Calculated properties

We ran hybrid DFT (HSE06) on a neutral N interstitial in Ir3InAl2 in P4/mmm (24-atom cell, from the pure elements) (remark: doubtful: it includes the strain energy of another functional's geometry) and found that its formation enthalpy is 3.3 eV.
When neutral Ru_{Ga} in Y6RuGa2 in P31m, no. 157 (27-atom cell, from the pure elements) is calculated with SevenNet-0 (machine-learned potential) (remark: doubtful: it relaxed to a cell whose proportions differ from the given one's by over 8%), the formation enthalpy is 0.5 eV.
When neutral Ag_{P} in NaAg2PS4 in I-42m, no. 121 (32-atom cell, from the pure elements) is calculated with r2SCAN+D3(BJ)-ATM (remark: doubtful: it includes the strain energy of another functional's geometry), the formation enthalpy is 4.7 eV.
When neutral S_{Au} in NaAuS2O8 in P21/c, no. 14 (48-atom cell, from the pure elements) is calculated with hybrid DFT (HSE06), the formation enthalpy is 1.1 eV.
We ran DFT (PBEsol) on neutral S_{Cu} in KCuS in P63/mmc, no. 194 (24-atom cell, from the pure elements) and found that its formation enthalpy is 0.9 eV.
We ran r2SCAN+SOC on neutral He_{i} in Ta2NbMoB4 in Amm2, no. 38 (24-atom cell, from the pure elements) (remark: doubtful: it includes the strain energy of another functional's geometry) and found that its formation enthalpy is 6.2 eV.
When a neutral S vacancy (site 1 of 2) in SnSTe in R3m (24-atom cell, from the pure elements) is calculated with DFT (PBEsol), the formation enthalpy is 1.2 eV.
When neutral V_{O} (next to 2 Ir and 1 Ti) in TiIrO4 in Pmn21, no. 31 (48-atom cell, from the pure elements) is calculated with r2SCAN+D3(BJ)-ATM, the formation enthalpy is 3.7 eV.